First-principles data

Task: estimate the PBE+D3(BJ) result for a (112̄0)-oriented surface of trigonal ZnAgLaAs₂ (space group P3m1) (6.4 Å thin film) (remark: doubtful: it includes the strain energy of another functional's geometry).
Answer: surface energy γ 1.0 J/m²

Task: estimate the PBEsol result for a 2D sheet of SnGeTe₄.
Answer: vacuum work function 5.0 eV

Q: What does r²SCAN give for a (100)-oriented surface of orthorhombic Sn₂Ni₃ (3.5 Å thin film) (remark: doubtful: it includes the strain energy of another functional's geometry)?
A: The surface energy γ is 1.4 J/m².

Q: What does PBE give for a neutral cadmium vacancy defect (Vac_Cd) in trigonal CdMgSSe (space group P3m1) (cell size N_atoms = 36) (remark: doubtful: the moment doesn't fit the electron count, so bands are partly filled on this k-mesh)?
A: The net μ_spin per cell is 0.905 μ_B and the highest spin magnetic moment among all atomic sites is 0.125 μ_B.